Formula & Case & Functional & Remark & ⁶⁷Zn quadrupole coupling constant (C_Q) [MHz] \\
\hline
amorphous InGaZnO4 & Zn atom (bonded to 4 O; to 5 O without the defect; 2.48 Å from the defect) at an O vacancy holding two H (charge +2; as one H on metal and a hydroxyl; the missing O was bonded to 2 In, 1 Ga and 1 Zn; nearest metals Ga at 2.0 Å, In at 2.2 Å, Zn at 2.5 Å, In at 2.5 Å and Zn at 3.2 Å) & HSE06 on r2SCAN geometries & such values missed their lab check; a learned potential made the glass & 30.4 \\